Simulation summary

Calculations on (cyclopentadienyl)tris(dimethylamido)hafnium adsorbed on a full inhibitor layer of pyridine (bound by pyridine → C5H4N* + ½ H2; 4.7 per nm²), less one molecule per cell, on pristine Cu(111) (surface cell area 1.48 nm²) with optB88-vdW//r2SCAN+rVV10 (remark: not checked against measurements) yield a ΔE_ads for the molecularly adsorbed state (negative = stable) of -1.11 eV.
Calculations on gaseous ZrCl3 (name: zirconium trichloride) with B2GP-PLYP-D3(BJ)//ωB97X-D3(BJ) (remark: not checked against measurements; a ground state's spin is unsure; spin-contaminated) yield an adiabatic electron affinity of 1.30 eV and an anion VDE of 1.38 eV.
With ωB97X-D3(BJ), we obtain for gaseous AsCl2(NCO)⁻ (doublet, anion of: dichloro(isocyanato)arsine) a maximum Hirshfeld net spin (α − β) at any one chlorine centre of 0.06 and a Hirshfeld spin population on the isocyanato ligand of 0.11.
Calculations on the gas-phase reaction Ru(thd)2(CO)2 → Ru(thd)2(CO) + CO (thd: 2,2,6,6-tetramethyl-3,5-heptanedionato) with a collision-limit estimate on ωB97M(2)//PBE0-D3(BJ) (remark: not checked against measurements) yield a log10 of the upper-bound first-order rate constant (s⁻¹) in the high-pressure limit at 200 °C of -1.8, a log10 of the upper-bound first-order rate constant (s⁻¹) in the high-pressure limit at 300 °C of 1.7 and a log10 of the upper-bound first-order rate constant (s⁻¹) in the high-pressure limit at 400 °C of 4.1.
Calculations on the gas-phase dissociative electron attachment e⁻ + SiCl4 → SiCl3 + Cl⁻ with r2SCAN-D4//ωB97X-D3(BJ) (remark: not checked against measurements) yield a thermochemical onset at 0 K of 0.96 eV.
Calculations on O in an interstitial position next to a substitutional N impurity (Oᵢ–N_{Si}) in diamond cubic Si (space group Fd3̄m) (charge 0, spin 1/2, about C1 symmetry, nucleus: Si with 4 Si at 2.35 to 2.36 Å, 3.72 Å from the atom with the most spin) with HSE06 (remark: the isotropic part lacks core polarization) yield an A_iso(²⁹Si) of -34.1 MHz and a silicon-29 dipolar hyperfine coupling constant (A∥ − A_iso)/2 of -4.05 MHz.
Calculations on O in an interstitial position next to an O atom occupying a C lattice site (Oᵢ–O_{C}) in 4H-CSi (space group P6₃mc) (4H polytype, charge +1, spin 1/2, on the hexagonal site of C, about Cs symmetry, nucleus: Si with 4 C at 1.86 to 1.89 Å, 2.97 Å from the atom with the most spin, mean of 2 alike) with HSE06 (remark: this charge is never the stable one; the isotropic part lacks core polarization) yield a smallest-magnitude principal value of the ²⁹Si hyperfine tensor of -25.2 MHz, a ²⁹Si A-tensor principal component of second-largest magnitude of -25.8 MHz and a ²⁹Si principal hyperfine coupling constant of largest magnitude of -29.7 MHz.
With harmonic transition-state theory on rev-vdW-DF2, we obtain for the surface reaction Al(CH₃)Cl₂_ads → Al(CH₃)Cl_ads + Cl_ads on single-crystal Rh(111) (remark: this method missed its lab check on barriers) a log10 kf(200 °C) in s⁻¹ of 11.8, a log10 kf(300 °C) in s⁻¹ of 12.0, a log10 kf(400 °C) in s⁻¹ of 12.1, a base-10 logarithm of the per-site reverse rate constant in s⁻¹ at 300 °C and unit coverages of 10.0 and a log10 of the fraction of gas-phase collisions with the surface that lead to reaction at 300 °C of 0.0.
With DD-PBE0, we obtain for (O₂)_i in amorphous In–Ga–Zn–O (In:Ga:Zn = 5:1:6) (EF = EC, O₂ gas reference) (remark: a learned potential made the glass; not checked against measurements, and a related check on crystals missed; without dispersion) a σ(E_f) across void-adjacent sites for q = 0 of 0.25 eV, a σ(E_f) across void-adjacent sites for q = -1 of 0.24 eV and a σ(E_f) across void-adjacent sites for q = -2 of 0.26 eV.
With r2SCAN+rVV10, we obtain for coherently strained Os on Nb(100) (2 ML thick) an electron work function of 4.88 eV, a shortest bond from the contact layer to a substrate Nb atom of 2.83 angstrom, an atoms-in-molecules (AIM) charge per atom of the first layer of -0.52 e, a layer-resolved Hirshfeld spin moment per atom of the top layer, absolute value of 0.00 μB and a d-band center of the top layer relative to the Fermi level of -1.68 eV.
With PBEsol, we obtain for polar orthorhombic (Pca21) Hf0.5Zr0.5O2 with Si on 6.25% of the cation sites (clamped to the polar phase's (001) plane at +1% biaxial strain, in its own lowest orientation, one quasi-random Hf15Zr15Si2O64 cell) (remark: not checked against measurements) a shortest lattice parameter of the pseudocubic cell of 4.993 angstrom, an intermediate pseudocubic lattice parameter of 5.068 angstrom and a longest pseudocubic lattice constant of 5.336 angstrom.
Calculations on BaPd2As2 (space group I4/mmm) (r2SCAN structure) with r2SCAN + spin-orbit coupling + Boltzmann transport with a constant mean free path (remark: the same calculation in r2SCAN missed its lab check; a component's sign depends on the scattering that is assumed; so anisotropic that a polycrystal's value can lie far from the mean) yield an ordinary low-field Hall coefficient RH for B ∥ a at 295 K (negative for electrons) of 0.057 ×10⁻¹⁰ m³/C, a 295 K low-field ordinary Hall coefficient (B along c, electrons negative, holes positive) of 3.37 ×10⁻¹⁰ m³/C and a direction-averaged initial slope dρ_H/dB of the ordinary Hall resistivity at 295 K (negative if electron-like) of 1.16 ×10⁻¹⁰ m³/C.
With ωB97X-D3(BJ), we obtain for gaseous Mo(cyclo[C(CH2CH2)CHCHCHCHCH])(PhEt) (PhEt: ethylbenzene) a μ_tot of 0.43 D.
With r2SCAN+rVV10, we obtain for the AbA BaB AbA BaB polytype of 4-layer MoS₂ (stacking listed bottom to top, anions in uppercase) a lattice constant set equal to that of the freestanding monolayer of 3.171 angstrom.
Calculations on Zn and Hf co-doped wurtzite AlN (25% and 25% of cation sites, respectively) (no applied stress, one SQS realization with cell contents Al₂₄Zn₁₂Hf₁₂N₄₈) with r²SCAN (remark: not checked against measurements) yield an a of 3.281 angstrom and a cell length c of 5.076 angstrom.
Calculations on the reaction Si2H6(g) → SiH3* + SiH3* (dissociative adsorption) at neighbouring atoms of two dimers in one row (bare Ge and bare Ge) on otherwise H-covered Si(001)-2×1 (2.36 nm² cell) with HSE06-D3(BJ)//r2SCAN+rVV10 (remark: not checked against measurements) yield an energy of adsorption before reaction, with negative values for bound states of -0.64 eV and an E(product) − E(separated reactants) of -2.65 eV.
With rev-vdW-DF2, we obtain for Si₃H₈ adsorbed on the Si-terminated CoSi₂(111) surface precovered with 16.1 Si atoms/nm² (supercell area of 1.12 nm²) a d(Si–H) in the adsorbate of 1.50 angstrom and a Si-Si bond length of the adsorbed species of 2.35 angstrom.
Calculations on orthorhombic Pca2₁ HfO₂ with Zr on 50% of cation sites, the dopants ordered in consecutive neighbouring cation planes perpendicular to the polar phase's a axis (no external stress, supercell composition Hf₁₆Zr₁₆O₆₄) with r2SCAN+rVV10 yield a unit-cell volume per cation site of 33.49 Å³ and a mean polar shift of the anions from ideal fluorite positions of 0.288 angstrom.
Calculations on a La atom occupying a Hf lattice site (LaHf) in monoclinic ordered Hf₀.₅Zr₀.₅O₂ (space group Pc) (polar orthorhombic phase, Hf and Zr in alternate (001) planes, charge 0, spin 1/2, about C1 symmetry, nucleus: O with 2 Hf at 2.05 to 2.13 Å and 1 Zr at 2.17 Å, 2.7 Å from the atom with the most spin) with HSE06 (remark: a lower, rearranged state exists; the defect's images may have set the spin's place) yield a Fermi contact hyperfine coupling a_iso of ¹⁷O of -5.72 MHz, a uniaxial hyperfine constant b of the oxygen-17 nucleus (A∥ = a + 2b) of -6.16 MHz, a nuclear quadrupole coupling constant of ¹⁷O of 1.10 MHz, a quadrupole asymmetry parameter of 0.61, a ∫(ρ↑ − ρ↓) dV over the atom's Voronoi cell of 0.034 electrons and a net s-electron spin within the atom's projector augmented-wave sphere of 0.001 electrons.
With r2SCAN-D4/SMD//B3LYP-D4, we obtain for the aqueous cleavage of the Si-O bond of SiF3-OSi(OH)F2 (a cluster model of SiO2) by HF2⁻ (3 further explicit waters, etchant at 1 mol/L, associative path) (remark: this method missed its lab check; the change with temperature is unreliable) a base-10 logarithm of the per-bond Eyring rate in s⁻¹ at 80 °C and an etchant concentration of 1 mol L⁻¹ of 9.9.
With PW6B95-D3(BJ)//ωB97X-D3(BJ), we obtain for the gas-phase abstraction Cu(iPr-amd) + OH → Cu(CH3CH(CH3)NC(CH2)NCH(CH3)CH3) + H2O (iPr-amd: N,N'-diisopropylacetamidinate) (remark: the same calculation in ωB97M-V missed its lab check on transition metals' reaction enthalpies) a molar reaction enthalpy ΔrH at T = 298 K of -88.6 kJ/mol.
With ωB97M-V//ωB97X-D3(BJ), we obtain for gaseous CrO (name: chromium monoxide) (remark: not checked against measurements) a vertical ionization energy of 8.04 eV and a vertical electron affinity of 1.19 eV.
With HSE06 + transition-state theory with a kT/h prefactor, we obtain for an O vacancy near the interface of amorphous HfO2 on amorphous Al2O3 (5.0 Å into the amorphous Al2O3 from interface 1, total charge 0, reaction: the O vacancy + H2 → 2 H on its cations) (remark: one path at one site in one model; may include a change elsewhere in the stack; not checked against measurements) a log10 kf (kf in s⁻¹, ZPE-corrected) at 125 °C of 8.8, a log10 kf (kf in s⁻¹, ZPE-corrected) at 400 °C of 10.7, a zero-point-corrected log10 of the reverse reaction rate in s⁻¹ at 125 °C of -29.1 and a zero-point-corrected log10 of the reverse reaction rate in s⁻¹ at 400 °C of -11.7.
With r2SCAN on r2SCAN+rVV10 geometries, we obtain for a surface Si atom (bonded to 2 Si and 3 Ti, and to C of the adsorbate; 0.1 Å above the adsorbate-free surface's top heavy atom) beside intact adsorbed CO on bare (001) surface of C54-TiSi₂ (surface coverage 0.64 nm⁻²) (remark: the thin slab distorts; the surface is metastable, as it has a lower form) an initial-state Bader charge of Si (no core hole) of 0.29 e and a Q_Bader of Si (final state, incl. core-hole charge) of -0.39 e.
Calculations on hexagonal close-packed Os (geometry optimized at the r²SCAN level) with HSE06 yield a specific Sharvin conductance, (0001) plane of 1.41 ×10¹⁵ S/m², a specific Sharvin conductance, (101̄0) plane of 1.08 ×10¹⁵ S/m², a specific Sharvin conductance, (112̄0) plane of 1.14 ×10¹⁵ S/m² and a specific Sharvin conductance, (101̄1) plane of 1.30 ×10¹⁵ S/m².
Calculations on an O vacancy in amorphous In-Ga-Zn oxide (In:Ga:Zn = 3:2:1) (174-atom sample no. 4) with HISS + transition-state theory with r2SCAN prefactors (remark: a learned potential made the glass; not checked against measurements; corrected for the glass's own relaxation; a lower path may be missing) yield an activation energy of diffusion for the defect in the +2 charge state, 100–400 °C of 1.78 eV and a log10 of the diffusion pre-exponential factor D0 in cm²/s, charge state +2, 100 to 400 °C of -1.1.
With ωB97M(2)//PBE0-D3(BJ), we obtain for the gas-phase reaction AlH3(NEtMe2) + H2O → AlH2(OH)(NEtMe2) + H2 (remark: not checked against measurements) a ΔH(298 K) of reaction of -119.7 kJ/mol.
With r2SCAN+rVV10, we obtain for the reaction AlHMe2 → AlMe2* + H* (dissociative adsorption) on bare Ir(111) surface (1.02 nm² supercell) (remark: this method missed its lab check on barriers; a higher saddle may lie on the way; the saddle covers only a later part of the step; the saddle may be that of another motion) an activation energy relative to the initial point of the path of 0.09 eV and a transition-state energy relative to the separated reactants of -3.70 eV.
Calculations on gaseous SiFCl2 (name: dichlorofluorosilyl radical) with r2SCAN-D4//ωB97X-D3(BJ) (remark: not checked against measurements) yield a vertical ionization energy of 9.57 eV, a vertical electron affinity of 1.57 eV and an anion VDE of 3.40 eV.
With r2SCAN+rVV10, we obtain for an O atom (in a molecule with no bond to the surface; bonded to C; accepting 2 H bonds from O) of intact adsorbed 2,2,6,6-tetramethyl-3,5-heptanedione (enol) on hydroxylated α-cristobalite SiO₂(101) (single silanols, 4.9 OH/nm²) (surface coverage 0.61 nm⁻²) an O–C bond length of 1.26 angstrom, a d_min(H···A) for H-bonds accepted from O of 1.50 angstrom and a perpendicular height above the outermost heavy atom of the adsorbate-free substrate of 1.6 angstrom.
With ωB97M-V//PBE0-D3(BJ), we obtain for the gas-phase reaction Ga(OMe)3 + HF → GaF(OMe)2 + MeOH (remark: not checked against measurements) a ΔH(298 K) of reaction of -28.4 kJ/mol, a ΔGr at 298 K and 1 bar of -33 kJ/mol, a ΔGr at 500 K and 1 bar of -38 kJ/mol and a ΔGr at 700 K and 1 bar of -43 kJ/mol.
Calculations on CHNH(ads) → CH(ads) + NH(ads) on Ru(101̄1) with optB88-vdW//rev-vdW-DF2 (remark: not checked against measurements) yield a ΔE of reaction with adsorbates at infinite separation of -1.05 eV.